First-principles data

We ran DFT (PBEsol) on Sr2Zn2OSe2F2 (space group I4/mmm) and found that its ΔE_f is -2.2 eV/atom.

We ran hybrid DFT (HSE06) on Cu2InGaSe2S2 (space group Fmm2) and found that its ΔE_f is -0.6 eV/atom.

When SrZrP2O8 (space group P-3m1) is calculated with DFT (r2SCAN), the ΔE_f is -3.0 eV/atom.

We ran optB86b-vdW on Hf2RhNi (space group P4/mmm) and found that its ΔE_f is -0.6 eV/atom.

We ran PET-OMat-S (machine-learned potential) on CuIrSiS4 (space group Imma) and found that its ΔE_f is -0.5 eV/atom.

When Hf2TiMoN4 (space group P2/m) is calculated with hybrid DFT (HSE06), the ΔE_f is -1.4 eV/atom.

When SrSnF6 (space group Fm-3m) is calculated with LAK (remark: doubtful: it includes the strain energy of another functional's geometry), the ΔE_f is -3.4 eV/atom.

We ran hybrid DFT (HSE06) on YLaSi2 (space group Amm2) and found that its ΔE_f is -0.8 eV/atom.

We ran r2SCAN+D3(BJ)-ATM on Mg2CdZnO4 (space group Cm) (remark: doubtful: it includes the strain energy of another functional's geometry) and found that its ΔE_f is -2.1 eV/atom.

We ran r2SCAN+rVV10 on CaYCuZn (space group F-43m) and found that its ΔE_f is -0.2 eV/atom.

When Ta5NbN6 (space group P-6) is calculated with r2SCAN+SOC, the ΔE_f is -1.3 eV/atom.

We ran PBEsol+D3(BJ)-ATM+SOC on Na4Au2PBi (space group Amm2) and found that its ΔE_f is -0.4 eV/atom.